hexagonal MgSc2N in #194 / BLYP / calculated electronic band gap: 0.00 eV
hexagonal V4ZnGeC2 in #187, B dopant on a C site, 1 in 8 / r2SCAN+SOC / density of states within about 0.4 eV of the Fermi energy: 0.632 states/eV per atom